Calculated properties

one-shot HSE06 on r2SCAN+rVV10 orbitals and geometries predicts that a t-Hf₀.₅Zr₀.₅O₂ (101) slab in vacuum (P42/nmc, 5 cation layers) (Miller indices referred to a 3.6 × 3.6 × 5.2 Å cell, alternating Hf and Zr planes, 1 O each replaced by 2 Cl per surface per 45 Å² cell) (remark: not checked against measurements; the k-mesh can miss a band edge) has a mean ionization potential (IP) of the top and bottom surfaces of 8.52 eV, an E_vac − E_CBM averaged over both faces of 3.42 eV and a computed E_gap (counting any surface states) of 5.10 eV. one-shot HSE06 on r2SCAN+rVV10 orbitals and geometries gives an isolated slab with 6 metal-atom layers built from bulk non-polar Pbcn HfO₂ in the (110) orientation (pristine surface, indexed using lattice parameters 4.9, 5.7 and 5.2 Å) (remark: not checked against measurements; the k-mesh can miss a band edge) a mean ionization potential (IP) of the top and bottom surfaces of 7.53 eV, an E_vac − E_CBM averaged over both faces of 1.50 eV and a computed E_gap (counting any surface states) of 6.03 eV. r2SCAN+rVV10 gives a substrate-free ZrO₂ film with a thickness of 8 cation layers, cut parallel to the (011) plane of the polar Pca21 crystal (1 by 2 cell, polar axis c, positive face gains 3 F⁻ and negative face has as many O swapped out for F per 76 Å² cell) (remark: the same calculation in HSE06 missed its lab check; it may have no barrier to the lower form; only metastable; the k-mesh can miss a band edge) a bulk-based ionization potential (IP) of the positive polar face of 7.47 eV and an IE from the bulk valence band edge (P⁻ face) of 7.04 eV.